First-principles data

Compound; Symmetry; Case; Method; Remark; Result
reaction SbHCl(g) + e⁻ → SbCl⁺(g) + H⁻(g) + e⁻; -; -; ωB97M-V//ωB97X-D3(BJ); not checked against measurements; thermochemical threshold E_th(0 K) 10.11 eV
dissociation of adsorbed SiH2SiH2 into 2 adsorbed SiH2 on the Si-terminated CoSi2(111) surface; -; -; optB88-vdW//rev-vdW-DF2; "not checked against measurements; a bond is so stretched that an adsorbate may be little more than its pieces"; energy of reaction with all species adsorbed separately -0.08 eV
amorphous Ga2O3 (a-Ga2O3); -; "O atom (bonded to 2 Ga; 3.69 Å from the defect) at interstitial H (charge -1; as a hydroxyl; nearest metals Ga at 2.4 Å, Ga at 2.5 Å, Ga at 2.5 Å, Ga at 2.6 Å and Ga at 2.7 Å)"; LAK on r2SCAN geometries; "such values missed their lab check; a learned potential made the glass; metals trap two of the electrons, and in HSE06 such forms are almost never as stable as charge +1; includes a lasting rearrangement of the glass"; ¹⁷O quadrupolar coupling constant C_Q 4.48 MHz
niobium substituting for tungsten in a free-standing 2H Janus WSSe single layer; -; -; DFT-HSE06; not checked against measurements; E_f(q=0), references bcc Nb and bcc W -0.73 eV
an isolated pair of neutral B and Au atoms; -; lowest electronic state found, classical scattering by the repulsive part of the potential, by centre-of-mass energy; scalar-relativistic PBE0; not checked against measurements; "momentum transfer cross-section σ_mt at a collision energy of 100 eV 2.60 Å²; momentum transfer cross-section σ_mt at a collision energy of 300 eV 1.56 Å²; momentum transfer cross-section σ_mt at a collision energy of 1000 eV 0.757 Å²; momentum transfer cross-section σ_mt at a collision energy of 3000 eV 0.344 Å²"
antipolar orthorhombic (Pbca) Hf0.5Zr0.5O2 with Ge on 6.25% of the cation sites; -; clamped to the polar phase's (001) plane at +1% biaxial strain, in its own lowest orientation, one quasi-random Hf15Zr15Ge2O64 cell; DFT-r2SCAN; not checked against measurements; "shortest lattice parameter of the pseudocubic cell 4.962 Å; second-longest pseudocubic lattice parameter 5.079 Å; longest edge of the pseudocubic cell 5.355 Å"
YRh2B2C; I4/mmm; DFT-r2SCAN optimised crystal structure; LAK + Boltzmann transport with a constant mean free path; not checked against measurements; "orbital contribution to the transverse MR ratio (3-axis avg., B·λ = 100 T·nm) 1.1 %; orbital contribution to the transverse MR ratio (3-axis avg., B·λ = 1000 T·nm) 24 %; longitudinal orbital MR (three-axis average, field × mean free path = 100 T nm) 0.36 %; longitudinal orbital MR (three-axis average, field × mean free path = 1000 T nm) 9.0 %"
ScSi (amorphous); -; prepared by melt quenching, static atoms; PBEsol + Kubo-Greenwood; "the same calculation in r2SCAN missed its lab check on glasses; a learned potential made the glass"; ρ_res 224 micro-ohm cm
CsCl-type ZrRu; -; DFT-r2SCAN optimised crystal structure; DFT-r2SCAN; -; ⟨v_F⟩ 8.13 ×10⁵ m/s
4H-SiC; P63mc; N on C's site next to interstitial H, on the quasi-cubic site of C, net spin 0 μB at charge +2 and 1 μB at charge +1; DFT-r2SCAN; "a lower electronic state was found; it has rearranged away from the named sites; one charge is never the lowest (negative U); the pair isn't bound at some charges; such values missed their lab check"; Franck–Condon energy E_FC in final charge state +2, from the ground-state geometry of initial charge state +1 2.34 eV
3-atom palladium cluster on the (100) surface of copper; -; lowest total energy among the structures sampled, no cluster-surface reaction; RPBE; the same calculation in r2SCAN+rVV10 missed its lab check; "binding energy per atom relative to isolated adatoms (positive = bound) 0.13 eV; single-atom removal energy, referenced to an isolated adatom on the surface 0.23 eV; average energy per atom needed to remove all atoms of the cluster from the surface to vacuum as free atoms 3.00 eV"
Cl at the Rh(111)/bcc Ta(110) coincidence interface; -; 0.75 nm² of interface per solute atom, supercell with 6:5 surface cells, rotation angle 19.5°, in-plane strains in Ta of -0.4% and -2.4%; DFT-PBEsol; "the same calculation in r2SCAN missed its lab check; an idealized interface, with no sites tried inside the Ta; the conductor would break within itself first"; Rice-Wang ΔW_sep per solute, solute retained on the cleaved Ta surface (< 0 embrittling) -5.06 eV
BN; F-43m; interstitial Si, neutral; HSE06 (partly with r2SCAN force constants) + T-matrix and Boltzmann transport; "the same calculation in r2SCAN missed its lab check; from a small supercell, whose images affect the defect strongly"; "lattice thermal conductivity at 300 K for a defect concentration of 1 × 10¹⁷ cm⁻³ 900 W m⁻¹ K⁻¹; lattice thermal conductivity at 300 K for a defect concentration of 1 × 10¹⁸ cm⁻³ 856 W m⁻¹ K⁻¹; κ_L at 300 K with 1 × 10¹⁹ defects/cm³ 625 W m⁻¹ K⁻¹; lattice contribution to the thermal conductivity at 300 K with 1 × 10²⁰ defects per cm³ 246 W m⁻¹ K⁻¹"
polar orthorhombic Hf0.5Zr0.5O2 with Ge substituting for 3.12% of the cations; -; stress-free, one Zr16Hf15GeO64 SQS, monodomain, 1 = long axis, 3 = polarization direction with fluorite as the nonpolar reference; DFT-r2SCAN; not checked against measurements; "elastic stiffness constant C11 336 GPa; elastic stiffness constant C22 393 GPa; elastic stiffness constant C33 393 GPa; elastic stiffness constant C23 130 GPa; elastic stiffness constant C13 98 GPa; elastic stiffness constant C12 127 GPa"
α-quartz SiO2(0001) with 9.7 geminal silanols per nm²; -; recoil ejection of H from the surface, momentum imparted along the outward normal to the topmost atom, H, held to the surface by 1 H-O bond, 1.44 nm² surface cell at 0 K; r2SCAN molecular dynamics; "not checked against measurements; from the kinematics of one elastic head-on hit from behind, so not a sputtering threshold"; "lowest helium-ion bombardment energy capable of producing the threshold recoil 11.3 eV; lowest neon-ion bombardment energy capable of producing the threshold recoil 40.2 eV; lowest argon-ion bombardment energy capable of producing the threshold recoil 75.8 eV; lowest krypton-ion bombardment energy capable of producing the threshold recoil 155 eV; lowest xenon-ion bombardment energy capable of producing the threshold recoil 241 eV; electron beam energy at the knock-on threshold 3.34 keV"
gaseous Rh(OMe)3; -; name: trimethoxorhodium; ωB97X-D3(BJ); -; "r(Rh-O) (center to ligand) 1.831 Å; O–Rh–O interatomic angle 118 deg"
antipolar Pbca HfO2 co-doped with 6.25% La on the cation sublattice and 3.12% F on the anion sublattice; -; fully relaxed Hf30La2O62F2 supercell, one special quasi-random structure; HSE06 on r2SCAN+rVV10 geometries; not checked against measurements; calculated band gap (counting any defect levels) 5.85 eV
the product complex of the gas-phase reaction Si(CH3)2(N(CH3)2)2 + Si(CH3)(OSiH3)3 → Si(CH3)3(N(CH3)2) + Si(OSiH3)3(N(CH3)2); -; "singlet; second reactant: a molecular model of a methyl; surface modeled: a low-k organosilicate"; ωB97X-D3(BJ); -; "Si–N separation for the bond that undergoes scission in the reaction 5.93 Å; MBO of the Si–N bond that breaks in the reaction 0.00; Si–C separation for the bond that undergoes scission in the reaction 4.29 Å; MBO of the Si–C bond that breaks in the reaction 0.00; r(Si–C) for the bond made in the reaction 1.87 Å; Mayer bond order of the Si–C bond formed in the reaction 1.17"
ferroelectric orthorhombic ZrO2; -; point defect Ni_Zr, using elemental reference phases for the atomic chemical potentials; DFT-HSE06; "a hybrid suits this metal reservoir poorly; not checked against measurements"; E_form at the VBM (q = -4) 23.55 eV
gaseous GeMe3(iPr); -; name: isopropyltrimethylgermane; ωB97M-V//ωB97X-D3(BJ); -; cation relaxation energy (E_relaxed − E_neutral geometry) -1.01 eV
Nd-doped antipolar orthorhombic Pbca ZrO2 with 6.25% Nd on the cation sites and 1.56% charge-compensating O vacancies on the O sites; -; fully relaxed Zr30Nd2O63 supercell, one special quasi-random structure; DFT-r2SCAN; not checked against measurements; relative energy (polar Pca2_1 phase = 0) -3.5 meV per formula unit
bare Ru(0001); -; "H2O adsorbed on a full inhibitor layer of acetylacetone (enol) (bound by Hacac → C5H7O2* + ½ H2; 2.5 per nm²), 1.57 nm² cell"; transition-state theory on optB88-vdW//r2SCAN+rVV10; r2SCAN+rVV10 missed its lab check on layers' densities and losses; log10 of the molecular desorption rate constant in s⁻¹ at 150 °C 12.5
Si vacancy with added 3 H near the interface of SiO2 on the polar faces of 4H-SiC; -; 3.2 Å from the SiO2/4H-SiC(0001) Si-face interface (interface 1), on the 4H-SiC side; DFT-r2SCAN; "one site in one model; not checked against measurements"; "binding energy (positive if bound) relative to 3 separate atoms of interstitial H 7.0 Å into the 4H-SiC (Fermi level at mid-gap of 4H-SiC) 12.08 eV; binding energy (positive if bound) relative to 3 separate atoms of interstitial H 7.0 Å into the 4H-SiC (Fermi level at the CBM of 4H-SiC) 7.63 eV"
Ti(N(CH3)2)2Cl adsorbed on Si-terminated C49-TiSi2(021) (axes a < c < b); -; -; r2SCAN+rVV10//rev-vdW-DF2; the same calculation in rev-vdW-DF2 missed its lab check; formation energy E_f with respect to solid titanium and gaseous CH4, NH3, HCl and H2 -0.45 eV
otherwise Cl-passivated Ge(001)-2×1 surface; -; reaction B2H6(g) → BH3* + BH3(g) (dissociative adsorption) at the two atoms of one dimer (bare Ge and bare Ge), surface cell area 2.56 nm²; r2SCAN+rVV10; not checked against measurements; "adsorption energy before reaction (negative if bound) -0.55 eV; reaction energy ΔE, separated reactants → separated products 0.66 eV"
gas-phase dissociative ionization e⁻ + SnMeF3 → SnF3 + CH3⁺ + 2 e⁻; -; -; B2GP-PLYP-D3(BJ)//ωB97X-D3(BJ); not checked against measurements; thermochemical threshold E_th(0 K) 12.80 eV
Si(100)-(2×1), with one H on each dimer atom; -; (2,4-dimethylpentadienyl)(ethylcyclopentadienyl)ruthenium adsorbed, 1.18 nm² cell, gas at 10 Pa; transition-state theory on ωB97M-V//r2SCAN+rVV10; "not checked against measurements; crowded by its periodic images"; base-10 logarithm of the equilibrium fractional coverage of the intact adsorbate at 250 °C, without reactions -7.1
2×1 reconstruction of the clean Ge(001) surface; -; "reaction SiH2Cl2(g) → SiHCl2* + H* (dissociative adsorption; SiHCl2 goes to the Ge atom and H to the Si atom) at the two atoms of one dimer (bare Ge and bare Si), surface cell area 2.56 nm²"; rev-vdW-DF2//r2SCAN+rVV10; r2SCAN+rVV10 missed its lab check on barriers; "energy barrier measured from the adsorbed state 0.50 eV; transition-state energy relative to the separated reactants 0.07 eV; reverse activation energy 1.79 eV; overall reaction barrier, maximum energy rise from any state to a subsequent state 0.50 eV"
Si–N bond scission in aqueous Si(NH2)3-N(CH3)SiH3, a molecular model of SiCN, by H2O with the aid of H3PO4; -; 3 additional explicit water molecules, 1 M etchant, associative mechanism; ωB97M-V/SMD//B3LYP-D4; this method missed its lab check; "E_elec(RC) rel. to isolated reactants -85.9 kJ/mol; ΔE_elec of the first intermediate (adduct) vs. separated reactants -111.4 kJ/mol; electronic energy of the transition state involving 2 hydrogen transfers (TS2) referenced to the infinitely separated reactants -88.3 kJ/mol; ΔE_el(separated reactants → adduct IM2) -156.4 kJ/mol; TS3 electronic energy relative to the sum of the isolated reactant energies (2-fold H transfer) -109.2 kJ/mol; electronic energy change from the isolated reactants to intermediate 3 (adduct) -127.7 kJ/mol"
MoCl5 adsorbed on Mo(110) precovered with 8.0 Cl per nm²; -; 1.12 nm² cell; RPBE//rev-vdW-DF2; "the same calculation in rev-vdW-DF2 missed its lab check on clean surfaces; the layer rearranges into a higher form than its reference, and a lower one may exist; an adsorbed state may be short-lived"; chemisorption or physisorption energy (negative if bound) 0.36 eV
unsupported 8-cation-layer Hf0.5Zr0.5O2 (011) slab cleaved from the monoclinic P21/c phase; -; alternating Hf and Zr planes, 3 O per surface per 38 Å² cell replaced by 2 F each; r2SCAN on r2SCAN+rVV10 geometries; not checked against measurements; "surface energy σ (mean of both faces, relative to the crystal and free HF and H2O at 0 K) -0.89 J/m2; formation energy relative to bulk monoclinic P21/c and gas-phase HF and H2O at 0 K -260.0 meV per cation; ΔE per O → 2 F exchange vs. the bare slab (HF in, H2O out, negative if favorable) -1.996 eV; abs. face-to-face vacuum-level offset 0.06 eV"
amorphous indium gallium zinc oxide with an atomic ratio of In:Ga:Zn = 1:4:1; -; "Ga atom (neighbours O at 1.86, 1.91, 1.92, 1.94 and 1.98 Å; nearest metal Zn at 2.74 Å; 4.76 Å from the defect) at an O vacancy holding one H (charge 0; as H on metal; the missing O was bonded to 1 In and 3 Ga; nearest metals Ga at 1.8 Å, Ga at 2.0 Å, Ga at 2.4 Å, In at 2.5 Å and Ga at 3.3 Å)"; LAK on r2SCAN geometries; "a learned potential made the glass; this form is never the stable one in HSE06"; "N_s↑ − N_s↓ in the atom's PAW sphere 0.002 electrons; p spin population ρ_p inside the atom's PAW sphere 0.003 electrons; d spin density integrated over the atom's PAW sphere 0.001 electrons"